{"formula": "Sn4PtS8Se2", "sg": "P3m1, trigonal", "xc": "PET-MAD-S 1.6+D3(BJ) (machine-learned potential)", "Voigt–Reuss–Hill shear modulus [GPa]": 24.17, "Hill-averaged Young's modulus [GPa]": 60.94, "stiffness matrix element C11 [GPa]": 132.4, "stiffness matrix element C12 [GPa]": 45.13, "stiffness matrix element C13 [GPa]": 16.81, "stiffness matrix element C33 [GPa]": 38.74}
{"formula": "Cu2CdGeSeS3", "sg": "Cm, monoclinic", "xc": "MACE-MPA-0 (machine-learned potential)", "Voigt–Reuss–Hill shear modulus [GPa]": 23.22, "Hill-averaged Young's modulus [GPa]": 61.92, "highest phonon frequency at q = 0 for the cell used in the calculation [cm⁻¹]": 320.8, "mixing energy relative to Cu2CdGeSe4 and Cu2CdGeS4 in the I-42m structure [meV atom⁻¹]": 2.406, "ν (Hill average)": 0.333, "vL (polycrystal) [km s⁻¹]": 4.411}
{"formula": "Ta3V3Rh2", "sg": "R32", "xc": "MACE-MPA-0 (machine-learned potential)", "Voigt–Reuss–Hill shear modulus [GPa]": 84.05, "Hill-averaged Young's modulus [GPa]": 223.5, "stiffness matrix element C11 [GPa]": 325.0, "stiffness matrix element C12 [GPa]": 155.6, "stiffness matrix element C13 [GPa]": 168.4, "stiffness matrix element C33 [GPa]": 336.9}
{"formula": "Ti2PtAl3", "sg": "P63/mmc", "xc": "EAM (force field)", "remark": "doubtful: it relaxed to a cell whose proportions differ from the given one's by over 8%", "Voigt–Reuss–Hill shear modulus [GPa]": 21.30, "Hill-averaged Young's modulus [GPa]": 59.63, "stiffness matrix element C11 [GPa]": 130.1, "stiffness matrix element C12 [GPa]": 78.94, "stiffness matrix element C13 [GPa]": 85.42, "stiffness matrix element C33 [GPa]": 132.5}
{"formula": "Ba2TiSnO6", "sg": "Fm-3m, cubic", "xc": "rigid-ion Morse (force field)", "Voigt–Reuss–Hill shear modulus [GPa]": 88.36, "Hill-averaged Young's modulus [GPa]": 223.6, "ν (Hill average)": 0.265, "vL (polycrystal) [km s⁻¹]": 6.443, "polycrystalline shear wave velocity [km s⁻¹]": 3.643, "Debye temperature from elastic constants [K]": 507.9}
{"formula": "NaTl2AlF6", "sg": "Fm-3m, cubic", "xc": "PET-MAD-S 1.6 (machine-learned potential)", "Voigt–Reuss–Hill shear modulus [GPa]": 21.97, "Hill-averaged Young's modulus [GPa]": 57.74, "stiffness matrix element C11 [GPa]": 82.00, "stiffness matrix element C12 [GPa]": 36.80, "stiffness matrix element C44 [GPa]": 21.55, "ν (Hill average)": 0.315}
{"formula": "HfAgGe2", "sg": "P4/nmm", "xc": "PET-MAD-S 1.6 (machine-learned potential)", "Voigt–Reuss–Hill shear modulus [GPa]": 55.90, "Hill-averaged Young's modulus [GPa]": 144.6, "stiffness matrix element C11 [GPa]": 195.7, "stiffness matrix element C12 [GPa]": 119.5, "stiffness matrix element C13 [GPa]": 71.18, "stiffness matrix element C33 [GPa]": 158.1}
{"formula": "Ba6Pt2Au", "sg": "P-31m, trigonal", "xc": "PET-MAD-S 1.6 (machine-learned potential)", "Voigt–Reuss–Hill shear modulus [GPa]": 8.17, "Hill-averaged Young's modulus [GPa]": 21.49, "stiffness matrix element C11 [GPa]": 33.67, "stiffness matrix element C12 [GPa]": 14.32, "stiffness matrix element C13 [GPa]": 12.40, "stiffness matrix element C33 [GPa]": 30.01}
{"formula": "CdMg2Zn2O5", "sg": "C2, monoclinic", "xc": "MACE-MPA-0 (machine-learned potential)", "Voigt–Reuss–Hill shear modulus [GPa]": 35.99, "Hill-averaged Young's modulus [GPa]": 97.13, "highest phonon frequency at q = 0 for the cell used in the calculation [cm⁻¹]": 497.2, "mixing energy relative to CdZn4O5 and CdMg4O5 in the I-4 structure [meV atom⁻¹]": -6.156, "ν (Hill average)": 0.349, "vL (polycrystal) [km s⁻¹]": 5.738}
{"formula": "Sr3Ca4", "sg": "I4/mmm, tetragonal", "xc": "PET-MAD-S 1.6 (machine-learned potential)", "remark": "doubtful: it relaxed to a cell whose proportions differ from the given one's by over 8%", "Voigt–Reuss–Hill shear modulus [GPa]": 7.16, "Hill-averaged Young's modulus [GPa]": 18.52, "stiffness matrix element C11 [GPa]": 17.96, "stiffness matrix element C12 [GPa]": 12.23, "stiffness matrix element C13 [GPa]": 14.09, "stiffness matrix element C33 [GPa]": 17.33}
{"formula": "Fe5Pt4Ni7", "sg": "Pmmm, orthorhombic", "xc": "MACE-MPA-0 (machine-learned potential)", "Voigt–Reuss–Hill shear modulus [GPa]": 91.62, "Hill-averaged Young's modulus [GPa]": 238.8, "ν (Hill average)": 0.304}
{"formula": "ScZrGa4", "sg": "Imm2, orthorhombic", "xc": "PET-OMAD-S (machine-learned potential)", "Voigt–Reuss–Hill shear modulus [GPa]": 55.80, "Hill-averaged Young's modulus [GPa]": 139.7, "ν (Hill average)": 0.252, "vL (polycrystal) [km s⁻¹]": 5.011, "polycrystalline shear wave velocity [km s⁻¹]": 2.887, "Debye temperature from elastic constants [K]": 370.0}
{"formula": "Li4SnSiS6", "sg": "P1, triclinic", "xc": "SevenNet-0 (machine-learned potential)", "Voigt–Reuss–Hill shear modulus [GPa]": 12.25, "Hill-averaged Young's modulus [GPa]": 31.99, "highest phonon frequency at q = 0 for the cell used in the calculation [cm⁻¹]": 531.1, "mixing energy relative to Li2SiS3 and Li2SnS3 in the Cc structure [meV atom⁻¹]": 1.111, "ν (Hill average)": 0.306, "vL (polycrystal) [km s⁻¹]": 4.300}
{"formula": "FeRhPdZn", "sg": "F-43m, cubic", "xc": "MACE-MPA-0 (machine-learned potential)", "Voigt–Reuss–Hill shear modulus [GPa]": 38.89, "Hill-averaged Young's modulus [GPa]": 108.9, "stiffness matrix element C11 [GPa]": 193.5, "stiffness matrix element C12 [GPa]": 177.5, "stiffness matrix element C44 [GPa]": 94.61, "ν (Hill average)": 0.401}
{"formula": "Sc6PAs5", "sg": "C2/m", "xc": "PET-OMat-S (machine-learned potential)", "Voigt–Reuss–Hill shear modulus [GPa]": 52.05, "Hill-averaged Young's modulus [GPa]": 129.3, "ν (Hill average)": 0.242, "vL (polycrystal) [km s⁻¹]": 5.776, "polycrystalline shear wave velocity [km s⁻¹]": 3.368, "Debye temperature from elastic constants [K]": 407.3}
{"formula": "Fe2Pd5", "sg": "C2/c", "xc": "EAM (force field)", "Voigt–Reuss–Hill shear modulus [GPa]": 50.70, "Hill-averaged Young's modulus [GPa]": 139.4, "ν (Hill average)": 0.375, "vL (polycrystal) [km s⁻¹]": 4.819, "polycrystalline shear wave velocity [km s⁻¹]": 2.154, "Debye temperature from elastic constants [K]": 300.4}
{"formula": "TiCo2Pt", "sg": "P4/mmm, tetragonal", "xc": "HSE06 hybrid DFT", "Voigt–Reuss–Hill shear modulus [GPa]": 156.1, "Hill-averaged Young's modulus [GPa]": 388.1, "stiffness matrix element C11 [GPa]": 420.6, "stiffness matrix element C12 [GPa]": 180.5, "stiffness matrix element C13 [GPa]": 170.7, "stiffness matrix element C33 [GPa]": 385.3}
{"formula": "Ni3AuSn6", "sg": "R-3m, rhombohedral", "xc": "MACE-MPA-0 (machine-learned potential)", "Voigt–Reuss–Hill shear modulus [GPa]": 32.03, "Hill-averaged Young's modulus [GPa]": 84.98, "stiffness matrix element C11 [GPa]": 120.9, "stiffness matrix element C12 [GPa]": 60.33, "stiffness matrix element C13 [GPa]": 61.46, "stiffness matrix element C33 [GPa]": 126.2}
{"formula": "FeCo3Ni12", "sg": "P4/mmm", "xc": "MEAM (force field)", "Voigt–Reuss–Hill shear modulus [GPa]": 93.11, "Hill-averaged Young's modulus [GPa]": 240.6, "stiffness matrix element C11 [GPa]": 272.5, "stiffness matrix element C12 [GPa]": 153.7, "stiffness matrix element C13 [GPa]": 152.3, "stiffness matrix element C33 [GPa]": 275.0}
{"formula": "Ti3CoRu2Si3", "sg": "Amm2", "xc": "SevenNet-0 (machine-learned potential)", "Voigt–Reuss–Hill shear modulus [GPa]": 39.32, "Hill-averaged Young's modulus [GPa]": 110.4, "highest phonon frequency at q = 0 for the cell used in the calculation [cm⁻¹]": 425.0, "ν (Hill average)": 0.404, "vL (polycrystal) [km s⁻¹]": 6.152, "polycrystalline shear wave velocity [km s⁻¹]": 2.464}
{"formula": "Cd4PdPtCu6", "sg": "R-3m, rhombohedral", "xc": "PET-OMat-S (machine-learned potential)", "Voigt–Reuss–Hill shear modulus [GPa]": 36.69, "Hill-averaged Young's modulus [GPa]": 99.11, "stiffness matrix element C11 [GPa]": 165.6, "stiffness matrix element C12 [GPa]": 86.72, "stiffness matrix element C13 [GPa]": 80.48, "stiffness matrix element C33 [GPa]": 169.2}
{"formula": "RhPt2Ni2Al5", "sg": "P4/mmm, tetragonal", "xc": "PET-OMat-S (machine-learned potential)", "Voigt–Reuss–Hill shear modulus [GPa]": 53.32, "Hill-averaged Young's modulus [GPa]": 145.1, "stiffness matrix element C11 [GPa]": 200.4, "stiffness matrix element C12 [GPa]": 156.3, "stiffness matrix element C13 [GPa]": 157.7, "stiffness matrix element C33 [GPa]": 216.1}
{"formula": "Cs2CdNiF6", "sg": "Fm-3m", "xc": "MACE-MPA-0 (machine-learned potential)", "remark": "not the ground state", "Voigt–Reuss–Hill shear modulus [GPa]": 31.35, "Hill-averaged Young's modulus [GPa]": 79.00, "stiffness matrix element C11 [GPa]": 91.43, "stiffness matrix element C12 [GPa]": 36.57, "stiffness matrix element C44 [GPa]": 34.27, "highest phonon frequency at q = 0 for the cell used in the calculation [cm⁻¹]": 418.1}
{"formula": "Ti2CoAl3", "sg": "P6_3/mmc, hexagonal", "xc": "HSE06 hybrid DFT", "remark": "doubtful", "Voigt–Reuss–Hill shear modulus [GPa]": 94.73, "Hill-averaged Young's modulus [GPa]": 225.5, "stiffness matrix element C11 [GPa]": 249.2, "stiffness matrix element C12 [GPa]": 68.90, "stiffness matrix element C13 [GPa]": 49.51, "stiffness matrix element C33 [GPa]": 257.9}